Calculated properties

r2SCAN gives Zr6RuN4 (Cmcm) a spectral width of the hyperbolic regime of 0.00 eV and an absorptive part ε2 of the interband dielectric function averaged from 800 to 2500 nm of 40.